Computed values

formula  symmetry  system  theory  remark  calculated smallest direct gap [eV]
lithium tellurite  Cc, No. 9  under biaxial strain of +1% in the (100) plane  PBE0@PBE  -  4.909
BaSr3Si4N8  Cm, No. 8  ε_biax = +3% in the (001) plane, all other strains zero  PBEsol  -  2.521
TiSiC2  R3m, No. 160  +0.8% strain applied along the [0001] axis  PBEsol  -  1.335
InGa2N3  P3m1, No. 156  -2.4% strain applied along the [1-100] axis  HSE06@PBE  -  1.460
Pb10S9Se  C2/m, No. 12  +4.5% strain applied along the [001] axis  r2SCAN  doubtful: the cell's symmetry or starting geometry may have kept it from a lower structure  0.646
Pb2GaSbO6  P4/mmm  +1.5% uniaxial strain along [110]  HSE06@PBE  -  1.796
Tl2O  -  sheet  HSE06@PBE  -  1.486
TiS2  I-42d  -  HSE06  -  2.591